Simulation summary

crystal	case	method	length of the Ir–F bond that is cleaved in the reaction [Å]	Mayer bond order of the reaction's scissile Ir–F bond	length of the Al–C bond that is cleaved in the reaction [Å]	Mayer bond order of the reaction's scissile Al–C bond	iridium–carbon distance for the bond that the reaction forms [Å]	Mayer bond order of the new Ir–C bond made by the reaction
the reactant complex of the gas-phase ligand exchange Ir(CH3)F5 + Al(CH3)3 → Ir(CH3)2F4 + Al(CH3)2F	quartet	ωB97X-D3(BJ)	2.27	0.14	2.36	0.46	3.99	0.00